First-principles data

compound & symmetry & method & result \\
\hline
Hf3TiN & Pm-3m & DFT (r2SCAN) & mean Bader basin volume V$_{Bader}$ of Hf 19.6 Å3; mean Bader basin volume V$_{Bader}$ of Ti 16.8 Å3; mean Bader basin volume V$_{Bader}$ of N 12.0 Å3 \\
Y8Pt3AsTe4 & R-3m & r2SCAN+rVV10 & 4p orbital population per As atom (occupied states) 4.0; normalized first moment of the occupied As 4p projected density of states about E$_F$ -2.92 eV; 5s orbital population per Te atom (occupied states) 1.7; normalized first moment of the occupied Te 5s projected density of states about E$_F$ -12.04 eV; 5p orbital population per Te atom (occupied states) 4.6; normalized first moment of the occupied Te 5p projected density of states about E$_F$ -3.62 eV \\
Hf3Ga & Cmcm & DFT (r2SCAN) & ΔH$_f$ -0.3 eV atom⁻¹ \\
CuSO$_4$ (copper(II) sulfate) & P2$_1$/m, #11 & r2SCAN+rVV10 & first-order pressure coefficient of the electronic gap -67.1 meV/GPa; calculated band gap volume deformation potential 1.71 eV; calculated hydrostatic deformation potential of the lowest direct gap (dE/d ln V) 1.87 eV; log-log slope of magnetic moment versus volume -0.05; bulk modulus B 25.5 GPa \\